Calculated properties

DFT-PBE run on TaNbP2 (Imm2) finished: incompressibility = 197 GPa
SevenNet-l3i5 (machine-learned potential) run on ScTaO₄ (Pnc2) finished: incompressibility = 162 GPa
PET-MAD-S 1.6+D3(BJ) (machine-learned potential) run on In₂GaAlSb₄ (Cm) finished: incompressibility = 47 GPa
DFT-r2SCAN run on MnFeCo₆ (Fm-3m), lattice fixed to that of MnFePd₆ finished: incompressibility = 25 GPa